First-principles data

When Co substituting for Ni in ScNi4Cd (F-43m) (1 in 16) is calculated with r2SCAN meta-GGA, the substitutional energy is 0.5 eV.
When the Cd_Hg defect in AgHg2InTe4 (I-42m) (substitution level 1/8) is calculated with r²SCAN+SOC (remark: doubtful: it includes the strain energy of another functional's geometry), the substitutional energy is -0.6 eV.
When the Sn_Mg defect in zinc blende magnesium selenide (F-43m) (substitution level 1/27) is calculated with PET-OMat-S (machine-learned potential), the substitutional energy is 2.5 eV.
When the Rh_Al defect in purple plague (AuAl2) (substitution level 1/32) is calculated with PET-OMAD-S (machine-learned potential), the substitutional energy is 0.9 eV.